Simulation summary

At the HSE06 level, cubic ReK3H6 [Fm-3m, no. 225] shows a calculated band gap of 1.52 eV.
According to HSE06, Ag5CoF8 [I-4] has a calculated band gap of 1.44 eV.
According to HSE06, monoclinic ReK2Br2Cl4 [C2/m, no. 12] has a calculated band gap of 2.86 eV.
According to HSE06, cubic CrCaF6 [Fm-3m, no. 225] has a calculated band gap of 3.16 eV.
At the HSE06 level, Rb2HgBr3Cl [Immm] shows a calculated band gap of 2.03 eV.
According to HSE06, CoSbAs [Pmn21] has a calculated band gap of 0.00 eV.
According to r²SCAN+rVV10, monoclinic Bi4Ca2Sr3 [P2_1/c, no. 14] has a calculated band gap of 0.13 eV.
At the r²SCAN+rVV10 level, orthorhombic CdH2SBr2 [Cmc2_1, no. 36] shows a calculated band gap of 3.33 eV.
According to r²SCAN+rVV10, monoclinic Mg2CaAt6 [C2/m, no. 12] has a calculated band gap of 2.94 eV.
According to HSE06, monoclinic ErHoNa2S4 [P2/m, no. 10] (remark: 4f levels left out) has a calculated band gap of 3.23 eV.
According to r²SCAN, RuRh2Pt6 [C2/m] has a calculated band gap of 0.00 eV.
According to HSE06, C16H10O5 [Pc] has a calculated band gap of 4.29 eV.